ZnCaO₂ (#59) by r2SCAN → CBM effective mass 0.33 m_0
La2NSeF (C2/m) by r2SCAN → CBM effective mass 1.04 m_0
GaYI₂Cl₂ (#2) by HSE06 (remark: doubtful) → CBM effective mass 1.31 m_0
MoCa₂SrN₄ (#31) by r2SCAN (remark: doubtful) → CBM effective mass 1.39 m_0
Pb₃CaGe₂O₈ (#5), under uniaxial strain of +1% in the [010] direction by r2SCAN+SOC → CBM effective mass 1.24 m_0
Sn2SeTe (Pmn21), +2.4% uniaxial strain along [100] by r2SCAN+rVV10 → CBM effective mass 0.22 m_0
TiAs₂O₆F₂ (#164), with the lattice vectors of TiP₂O₆F₂ by HSE06+D3 → CBM effective mass 0.95 m_0
AlGaTeSSe (Pc) by GLLB-SC (remark: doubtful) → CBM effective mass 0.68 m_0
YLi₂RbCl₆ (#148) by HSE06 (remark: doubtful) → CBM effective mass 1.87 m_0
KFeAlH6 (P312), on the lattice of KOsAlH6 by TASK → CBM effective mass 1.45 m_0
C₂H₆N₁₀O₂ (#2) by r2SCAN-L (remark: doubtful) → CBM effective mass 3.32 m_0
AuS₂Cl (#20) by TASK → CBM effective mass 0.71 m_0
C₆H₁₀O₆ (#5) by rVV10 (remark: doubtful) → CBM effective mass 8.76 m_0
HgPb₃SSe₃ (#8) by SG4 → CBM effective mass 0.32 m_0
pyrite-type SnO2 (Pa-3), +3.38% shear strain between [110] and [001] by revTPSS → CBM effective mass 0.14 m_0; vs measured: unstrained SnO2 (P42/mnm): electron mass 0.3 m_e (density-of-states)
C4H3BrN2 (P21/c), at 3 GPa by MS-B86bl → CBM effective mass 3.15 m_0